Compound  Space group  Case  Theory  Remark  Result
TiNbC  R-3m  neutral antisite Ti on the Nb sublattice, 24-atom supercell, referenced to the pure elements  r²SCAN  -  formation energy E_f -0.2 eV
(10-10)-oriented Ti2CSb surface  P6_3/mmc  5.6 Å thin film  r²SCAN  -  average nearest-neighbour interatomic distance 2.264 angstrom; geometric slab thickness excluding atomic radii 4.705 angstrom; minimum atomic pair distance r_min 2.020 angstrom
(110)-oriented VRh3Ga2 surface  P4/mmm  4.0 Å thin film  HSE12s  -  workfunction 4.5 eV
HfSTe  P21/m  Br substituting for S, 1 in 8  rev-vdW-DF2  -  substitution energy 0.7 eV
Mg3RhZn8  R3m  -  LDA  doubtful  density of states within about 0.4 eV of the Fermi energy 0.221 states/eV per atom
PtPd3Ni4Si8  Pm  Co-on-Ni substitution (10-fold site), 1/8 substitution  r²SCAN  -  cell parameter a 5.368 angstrom; lattice parameter b 6.740 angstrom; lattice parameter c 5.886 angstrom; average of the 10 shortest interatomic distances from the doping site 2.508 angstrom; relative variation of the volume per atom -0.301 %
Sc2Pd2Pb  P4/mbm  -  r²SCAN+SOC  -  density of states within about 0.4 eV of the Fermi energy 0.518 states/eV per atom
Ge6C  R3m  -  HSE12s  -  density of states within about 0.4 eV of the Fermi energy 0.057 states/eV per atom
(001)-oriented Ta3Mo surface  P4/nmm  13.0 Å thin film  r²SCAN  -  computed energy gap 0.0 eV
In3Ga3As2Sb4  P3m1  Cd-on-In substitution (site 1 of 3), 1/9 substitution  HSE  doubtful: it includes the strain energy of another functional's geometry  substitution energy 0.6 eV
YScPd2Ga2  P-3m1  (10-10) surface, 11.4 Å film  r²SCAN  -  average nearest-neighbour interatomic distance 2.661 angstrom; geometric slab thickness excluding atomic radii 10.18 angstrom; minimum atomic pair distance r_min 2.467 angstrom
Ba2PI  R-3m  (11-20) surface, 11.7 Å film  HSE  -  average nearest-neighbour interatomic distance 3.199 angstrom; geometric slab thickness excluding atomic radii 9.548 angstrom; minimum atomic pair distance r_min 3.004 angstrom
Ba2SrAu6  P-31m  -  LDA  doubtful: the average over energy may be far from the value at the Fermi level itself, and can even change the other way  density of states within about 0.4 eV of the Fermi energy 0.338 states/eV per atom
SbSeCl  R-3m  2D slab, 1L  PBEsol+D3(BJ)  doubtful  EA 5.4 eV
La2Rh3Zn  P63/mmc  -  r²SCAN  -  ΔH_f -0.7 eV per atom
Zr3CoAl3Sn2  P31m  neutral Co-on-Sn antisite, 27-atom cell  LDA  -  total spin moment per cell 0.000 μ_B; highest spin magnetic moment among all atomic sites 0.000 μ_B